Q: What does LAK give for LuAlSi (space group Cmcm) (r2SCAN structure, axes a < c < b)?
A: The average carrier speed at the Fermi level is 8.05 ×10⁵ m/s.

Task: estimate the PBEsol result for Ba3CrN3 (space group P63/m) (crystal structure from r2SCAN) (remark: the structure isn't fully relaxed).
Answer: average carrier speed at the Fermi level 2.98 ×10⁵ m/s